Simulation summary

Compound; Symmetry; Functional; Remark; Elastic tensor component C11 [GPa]; Elastic tensor component C12 [GPa]; Elastic tensor component C13 [GPa]; Elastic tensor component C33 [GPa]; Elastic tensor component C44 [GPa]; Elastic tensor component C66 [GPa]
Fe₂CoO₄; Imma; HSEsol; in the model cell's axes, which needn't be the real crystal's; 335; 135; 164; 288; 83.2; 59.6
orthorhombic KCN; Pmmn; r²SCANh; in the model cell's axes, which needn't be the real crystal's; 27.8; 3.9; 20.1; 39.9; 3.1; 4.6
HgCs₂Cl₄; Pnma; r²SCANh; from a calculation that gave no moduli; 32.1; 7.6; 6.6; 11.4; 0.2; 1.9
Re₃B; Cmcm; PBE+D3; from a calculation that gave no moduli; 618; 275; 270; 585; -41.6; 246